Calculated properties

At the optB88-vdW level, monoclinic MoReTe4 (space group Cm, No. 8) (remark: doubtful: it relaxed to a cell whose proportions differ from the given one's by over 8%) shows a heat of formation of 0.02 eV per atom.
At the LDA level, SnReS2Se2 (space group P3m1) (remark: doubtful: it includes the strain energy of another functional's geometry) shows a heat of formation of -0.15 eV per atom.
At the r²SCAN+rVV10 level, Fe2CoNi (space group Pmm2) (remark: doubtful: it includes the strain energy of another functional's geometry) shows a heat of formation of -0.02 eV per atom.
According to GGA-PBE, trigonal TiCo2Cu (space group P3m1, No. 156) (remark: doubtful: it includes the strain energy of another functional's geometry) has a heat of formation of 0.12 eV per atom.
At the MACE-MPA-0+D3(BJ) (machine-learned potential) level, monoclinic HfSn3O8 (space group Cm, No. 8) shows a heat of formation of -2.24 eV per atom.
At the PET-MAD-S 1.6 (machine-learned potential) level, Zr2Ta (space group P3m1) shows a heat of formation of 0.14 eV per atom.
At the GGA-PBEsol level, B8 beryllium telluride shows a heat of formation of 0.07 eV per atom.
At the rev-vdW-DF2 level, monoclinic HfZr4Ti3Si8 (space group Pm, No. 6) (remark: doubtful: it includes the strain energy of another functional's geometry) shows a heat of formation of -0.84 eV per atom.
At the GGA-PBE level, cubic VCoSi (space group F-43m, No. 216) shows a heat of formation of -0.56 eV per atom.
At the SevenNet-0 (machine-learned potential) level, trigonal Cd3O2Se (space group P-3m1, No. 164) shows a heat of formation of -0.75 eV per atom.
At the r²SCAN level, SbSn2 (space group P2) (remark: doubtful: it includes the strain energy of another functional's geometry) shows a heat of formation of 0.14 eV per atom.
At the PET-OMat-S (machine-learned potential) level, rhombohedral AlBNP (space group R3m, No. 160) shows a heat of formation of -0.78 eV per atom.
According to GGA-PBEsol, hexagonal MnZn3 (space group P-6m2, No. 187) (remark: not the ground state) has a heat of formation of 0.07 eV per atom.
According to PET-OMat-S (machine-learned potential), tetragonal TiWRuPt (space group P4mm, No. 99) has a heat of formation of -0.32 eV per atom.
At the GGA-PBEsol level, hexagonal Li2MgCd (space group P63/mmc, No. 194) shows a heat of formation of -0.09 eV per atom.
According to GGA-PBEsol, CoCu (space group P2/m) has a heat of formation of 0.15 eV per atom.